Computed values

Crystal & Case & Functional & Remark & Result \\
\hline
In-Ga-Zn oxide (amorphous, 2:1:2 metal atomic ratio) & O atom (bonded to 2 In and 1 Ga; 3.89 Å from the defect) at interstitial H (charge +1; as a hydroxyl; nearest metals In at 2.6 Å, In at 2.7 Å, Ga at 2.7 Å, In at 2.8 Å and In at 3.0 Å) & HSE06 on r²SCAN geometries & such values missed their lab check; a learned potential made the glass; the sign means little, as η is near 1 & oxygen-17 quadrupolar coupling C_Q 4.18 MHz \\
amorphous In-Ga-Zn oxide (In:Ga:Zn = 3:1:1) & O atom (bonded to 3 In and 1 Ga; 3.10 Å from the defect) at an O vacancy (charge +2; the missing O was bonded to 2 In and 2 Zn; nearest metals Zn at 2.2 Å, In at 2.5 Å, Zn at 2.6 Å, In at 2.7 Å and Zn at 3.6 Å) & LAK on r²SCAN geometries & such values missed their lab check; a learned potential made the glass & oxygen-17 quadrupolar coupling C_Q 4.21 MHz \\
amorphous GaZnO_x (Ga/Zn = 1/2) & O atom (bonded to 2 Ga and 1 Zn at 1.83 to 1.98 Å), no defects, quench #4 & DFT-r2SCAN & such values missed their lab check; a learned potential made the glass & oxygen-17 quadrupolar coupling C_Q 5.76 MHz; η$_Q$ 0.21 \\
melt-quenched amorphous InGaZnO$_4$ (quench rate 3 K/ps) & O atom (bonded to 1 In, 1 Ga and 1 Zn; 2.93 Å from the defect) at an O vacancy holding one H (charge -1; as H on metal; the missing O was bonded to 2 In and 1 Zn; nearest metals In at 1.8 Å, In at 1.9 Å, Zn at 2.2 Å, Ga at 3.3 Å and Zn at 3.5 Å) & HSE06 on r²SCAN geometries & such values missed their lab check; a learned potential made the glass; it may ionize in a larger cell; metals trap two of the electrons, and in HSE06 such forms are almost never as stable as charge +1 & oxygen-17 quadrupolar coupling C_Q 5.87 MHz \\
In-Ga-Zn oxide (amorphous, 3:2:1 metal atomic ratio) & O atom (bonded to 2 In and 1 Ga at 1.86 to 2.12 Å), no defects, quench #3 & DFT-r2SCAN & such values missed their lab check; a learned potential made the glass & oxygen-17 quadrupolar coupling C_Q 6.06 MHz; η$_Q$ 0.36 \\
amorphous InGaO_x (In/Ga = 1/1) & O atom (of a hydroxyl; neighbours Ga at 1.98 Å (which has 5 O), In at 2.03 Å (4 O); H at 0.990 Å; 0.99 Å from the defect) at interstitial H (charge +1; as a hydroxyl; nearest metals In at 2.4 Å, Ga at 2.4 Å, Ga at 2.5 Å, In at 2.6 Å and In at 3.8 Å) & HSE06 on r²SCAN geometries & such values missed their lab check; a learned potential made the glass & oxygen-17 quadrupolar coupling C_Q 6.80 MHz; η$_Q$ 0.27 \\
In-Ga-Zn oxide (amorphous, 1:3:2 metal atomic ratio) & O atom (bonded to 2 In, 1 Ga and 1 Zn; 2.91 Å from the defect) at interstitial H (charge -1; as a hydroxyl; nearest metals Zn at 2.3 Å, Zn at 2.4 Å, Ga at 2.6 Å, In at 2.6 Å and In at 3.0 Å) & HSE06 on r²SCAN geometries & such values missed their lab check; a learned potential made the glass; metals trap two of the electrons, and in HSE06 such forms are almost never as stable as charge +1 & oxygen-17 quadrupolar coupling C_Q 2.71 MHz \\
In-Ga-Zn oxide (amorphous, 2:1:3 metal atomic ratio) & O atom (bonded to 1 In, 2 Ga and 1 Zn; 3.51 Å from the defect) at interstitial H (charge +1; as a hydroxyl; nearest metals Zn at 2.3 Å, Ga at 2.5 Å, Ga at 2.6 Å, In at 2.6 Å and In at 2.9 Å) & LAK on r²SCAN geometries & such values missed their lab check; a learned potential made the glass & oxygen-17 quadrupolar coupling C_Q -1.71 MHz \\
In-Ga-Zn oxide (amorphous, 1:2:1 metal atomic ratio) & O atom (bonded to 1 In, 1 Ga and 1 Zn at 1.81 to 2.48 Å), no defects, quench #6 & HSE06 on r²SCAN geometries & such values missed their lab check; a learned potential made the glass & oxygen-17 quadrupolar coupling C_Q -4.76 MHz \\
In-Ga-Zn oxide (amorphous, 1:3:6 metal atomic ratio) & O atom (bonded to 1 Ga and 2 Zn; 2.77 Å from the defect) at an O vacancy holding one H (charge +1; as H on metal; the missing O was bonded to 1 Ga and 3 Zn; nearest metals Ga at 1.8 Å, Zn at 2.0 Å, Zn at 2.3 Å, Zn at 2.8 Å and Ga at 3.4 Å) & LAK on r²SCAN geometries & such values missed their lab check; a learned potential made the glass & oxygen-17 quadrupolar coupling C_Q 4.00 MHz \\
amorphous GaZnO_x (Ga/Zn = 5/1) & O atom (bonded to 2 Ga and 1 Zn; 2.68 Å from the defect) at an O vacancy (charge +2; the missing O was bonded to 2 Ga and 2 Zn; nearest metals Ga at 2.2 Å, Ga at 2.4 Å, Zn at 2.5 Å, Zn at 2.8 Å and Ga at 3.4 Å) & HSE06 on r²SCAN geometries & such values missed their lab check; a learned potential made the glass & oxygen-17 quadrupolar coupling C_Q 6.59 MHz \\
amorphous In-Zn oxide (In:Zn = 1:5) & O atom (bonded to 4 Zn; 2.94 Å from the defect) at an O vacancy (charge +2; the missing O was bonded to 4 Zn; nearest metals Zn at 1.9 Å, Zn at 2.2 Å, Zn at 2.5 Å, Zn at 2.5 Å and Zn at 3.3 Å) & DFT-r2SCAN & such values missed their lab check; a learned potential made the glass & oxygen-17 quadrupolar coupling C_Q 3.77 MHz; η$_Q$ 0.28 \\
Ga$_2$O$_3$ (amorphous) & O atom (bonded to 3 Ga; 3.64 Å from the defect) at interstitial H (charge +1; as a hydroxyl; nearest metals Ga at 2.4 Å, Ga at 2.5 Å, Ga at 2.5 Å, Ga at 2.6 Å and Ga at 3.0 Å) & LAK on r²SCAN geometries & such values missed their lab check; a learned potential made the glass & oxygen-17 quadrupolar coupling C_Q 5.15 MHz \\
amorphous Ga-Zn oxide (Ga:Zn = 1:1) & O atom (bonded to 2 Ga and 1 Zn; 2.92 Å from the defect) at an O vacancy (charge 0; the missing O was bonded to 2 Ga and 2 Zn; nearest metals Ga at 1.2 Å, Ga at 1.6 Å, Zn at 2.4 Å, Zn at 2.4 Å and Zn at 3.4 Å) & HSE06 on r²SCAN geometries & such values missed their lab check; a learned potential made the glass & oxygen-17 quadrupolar coupling C_Q 5.46 MHz \\
In-Ga-Zn oxide (amorphous, 1:1:2 metal atomic ratio) & O atom (bonded to 4 Zn; 3.57 Å from the defect) at an O vacancy with one H 3.1 Å away (charge -1; as H on metal; the missing O was bonded to 1 In, 1 Ga and 2 Zn; the metals nearest to the vacant site are In at 1.7 Å, In at 2.1 Å, Zn at 2.2 Å, Ga at 2.7 Å and Zn at 3.2 Å) & LAK on r²SCAN geometries & such values missed their lab check; a learned potential made the glass; metals trap two of the electrons, and in HSE06 such forms are almost never as stable as charge +1; includes a lasting rearrangement of the glass & oxygen-17 quadrupolar coupling C_Q 5.17 MHz \\
amorphous InZnO_x (In/Zn = 2/1) & O atom (bonded to 3 In; 2.77 Å from the defect) at an O vacancy (charge +2; the missing O was bonded to 2 In and 1 Zn; nearest metals In at 2.4 Å, Zn at 2.6 Å, In at 2.8 Å, In at 3.0 Å and In at 3.1 Å) & LAK on r²SCAN geometries & such values missed their lab check; a learned potential made the glass & oxygen-17 quadrupolar coupling C_Q 2.64 MHz \\
amorphous InZnO_x (In/Zn = 1/3) & O atom (bonded to 1 In and 3 Zn; 3.63 Å from the defect) at an O vacancy (charge +2; the missing O was bonded to 1 In and 3 Zn; nearest metals Zn at 2.1 Å, Zn at 2.1 Å, In at 2.5 Å, Zn at 2.8 Å and In at 3.3 Å) & HSE06 on r²SCAN geometries & such values missed their lab check; a learned potential made the glass & oxygen-17 quadrupolar coupling C_Q -2.87 MHz \\
In-Ga-Zn oxide (amorphous, 1:4:1 metal atomic ratio) & O atom (bonded to 1 In and 2 Ga; 2.68 Å from the defect) at interstitial H (charge -1; as a hydroxyl; nearest metals Ga at 2.4 Å, Ga at 2.5 Å, In at 2.5 Å, Ga at 3.3 Å and Ga at 3.5 Å) & DFT-r2SCAN & such values missed their lab check; a learned potential made the glass; the structure isn't a minimum in HSE06; metals trap two of the electrons, and in HSE06 such forms are almost never as stable as charge +1; includes a lasting rearrangement of the glass & oxygen-17 quadrupolar coupling C_Q 5.33 MHz; η$_Q$ 0.48 \\
In-Ga-Zn oxide (amorphous, 2:3:1 metal atomic ratio) & O atom (bonded to 1 In and 2 Ga; 2.98 Å from the defect) at interstitial H (charge -1; as H on metal; nearest metals Ga at 1.7 Å, In at 1.9 Å, Ga at 2.8 Å, Ga at 3.0 Å and Ga at 3.0 Å) & LAK on r²SCAN geometries & such values missed their lab check; a learned potential made the glass; usually not the lowest form at this charge; the sign means little, as η is near 1 & oxygen-17 quadrupolar coupling C_Q -3.31 MHz \\
amorphous GaZnO_x (Ga/Zn = 2/1) & O atom (neighbours Ga at 1.82 Å (which has 4 O), Ga at 1.82 Å (4 O), Zn at 2.39 Å (5 O); 2.96 Å from the defect) at interstitial H (charge -1; as H on metal; nearest metals Ga at 1.5 Å, Ga at 2.5 Å, Ga at 2.8 Å, Ga at 3.0 Å and Ga at 3.1 Å) & DFT-r2SCAN & such values missed their lab check; a learned potential made the glass; usually not the lowest form at this charge & oxygen-17 quadrupolar coupling C_Q -6.19 MHz; η$_Q$ 0.69 \\
amorphous InGaO_x (In/Ga = 2/1) & O atom (bonded to 4 In; 2.93 Å from the defect) at interstitial H (charge -1; as H on metal; nearest metals In at 1.7 Å, In at 2.7 Å, In at 2.9 Å, In at 3.3 Å and In at 3.4 Å) & HSE06 on r²SCAN geometries & such values missed their lab check; a learned potential made the glass; usually not the lowest form at this charge; includes a lasting rearrangement of the glass & oxygen-17 quadrupolar coupling C_Q -3.79 MHz \\
In-Ga-Zn oxide (amorphous, 4:1:1 metal atomic ratio) & O atom (bonded to 3 In and 1 Ga at 1.93 to 2.24 Å), no defects, quench #5 & HSE06 on r²SCAN geometries & such values missed their lab check; a learned potential made the glass; the sign means little, as η is near 1 & oxygen-17 quadrupolar coupling C_Q 1.80 MHz \\
amorphous InZnO_x (In/Zn = 5/1) & O atom (bonded to 3 In and 1 Zn; 3.12 Å from the defect) at interstitial H (charge -1; as H on metal; nearest metals Zn at 1.8 Å, In at 2.0 Å, In at 3.3 Å, In at 3.3 Å and In at 3.4 Å) & HSE06 on r²SCAN geometries & such values missed their lab check; a learned potential made the glass; usually not the lowest form at this charge & oxygen-17 quadrupolar coupling C_Q -2.04 MHz \\
amorphous In-Ga-Zn oxide (In:Ga:Zn = 1:1:4) & O atom (bonded to 1 In and 2 Zn; 3.33 Å from the defect) at an O vacancy (charge 0; the missing O was bonded to 1 In and 2 Zn; nearest metals Zn at 1.6 Å, Zn at 1.7 Å, In at 1.8 Å, Zn at 2.8 Å and In at 3.0 Å) & LAK on r²SCAN geometries & such values missed their lab check; a learned potential made the glass; the sign means little, as η is near 1 & oxygen-17 quadrupolar coupling C_Q 3.08 MHz \\
In$_2$O$_3$ (amorphous) & O atom (bonded to 4 In; 3.02 Å from the defect) at an O vacancy with one H 2.6 Å away (charge -1; as H on metal; the missing O was bonded to 4 In; the metals nearest to the vacant site are In at 1.8 Å, In at 2.1 Å, In at 2.3 Å, In at 3.0 Å and In at 3.9 Å) & HSE06 on r²SCAN geometries & such values missed their lab check; a learned potential made the glass; it may ionize in a larger cell; metals trap two of the electrons, and in HSE06 such forms are almost never as stable as charge +1 & oxygen-17 quadrupolar coupling C_Q 5.69 MHz \\
amorphous GaZnO_x (Ga/Zn = 1/5) & O atom (bonded to 1 Ga and 3 Zn; 3.58 Å from the defect) at interstitial H (charge -1; as H on metal; nearest metals Zn at 1.6 Å, Zn at 1.8 Å, Zn at 3.0 Å, Zn at 3.0 Å and Zn at 3.2 Å) & LAK on r²SCAN geometries & such values missed their lab check; a learned potential made the glass; usually not the lowest form at this charge & oxygen-17 quadrupolar coupling C_Q 2.51 MHz \\
amorphous InGaO_x (In/Ga = 3/1) & O atom (bonded to 4 In at 2.14 to 2.35 Å), no defects, quench #5 & DFT-r2SCAN & such values missed their lab check; a learned potential made the glass & oxygen-17 quadrupolar coupling C_Q 2.12 MHz; η$_Q$ 0.64 \\
In-Ga-Zn oxide (amorphous, 2:1:1 metal atomic ratio) & O atom (bonded to 1 In and 2 Ga; to 1 In, 1 Ga and 1 Zn without the defect; 2.08 Å from the defect) at an O vacancy (charge +2; the missing O was bonded to 1 In, 2 Ga and 1 Zn; nearest metals Ga at 2.1 Å, Ga at 2.3 Å, In at 2.7 Å, Ga at 3.0 Å and Zn at 3.0 Å) & LAK on r²SCAN geometries & such values missed their lab check; a learned potential made the glass; includes a lasting rearrangement of the glass & oxygen-17 quadrupolar coupling C_Q 6.05 MHz \\
In-Ga-Zn oxide (amorphous, 5:1:6 metal atomic ratio) & O atom (bonded to 1 In and 3 Zn; 2.61 Å from the defect) at an O vacancy holding two H (charge 0; as two H on metals; the missing O was bonded to 1 In and 2 Zn; nearest metals Zn at 1.9 Å, In at 2.1 Å, Zn at 2.1 Å, Zn at 2.8 Å and Zn at 3.0 Å) & LAK on r²SCAN geometries & such values missed their lab check; a learned potential made the glass; includes a lasting rearrangement of the glass & oxygen-17 quadrupolar coupling C_Q -1.75 MHz \\
amorphous InGaO_x (In/Ga = 1/2) & O atom (bonded to 2 In and 1 Ga; 2.83 Å from the defect) at interstitial H (charge -1; as H on metal; nearest metals Ga at 1.6 Å, Ga at 2.0 Å, Ga at 2.9 Å, Ga at 3.0 Å and In at 3.1 Å) & DFT-r2SCAN & such values missed their lab check; a learned potential made the glass; usually not the lowest form at this charge & oxygen-17 quadrupolar coupling C_Q 5.28 MHz; η$_Q$ 0.27 \\